Calculated properties

At the r²SCAN+rVV10 level, PbNbSe2 (P-6m2) shows a heat of formation of -0.84 eV/atom. According to r²SCAN, Na$_{2}$AgAuF$_{4}$ (P2/m) has a heat of formation of -1.98 eV/atom. According to r²SCAN+rVV10, KMn$_{4}$As$_{3}$ (P4/mmm) (remark: or more) has a hole effective mass in the heaviest direction of 50 m0. At the r²SCAN with spin-orbit coupling level, ZnSb$_{2}$ (P4$_{3}$2$_{1}$2) shows an E$_{g}$ (r2SCAN+SOC) of 0.40 eV.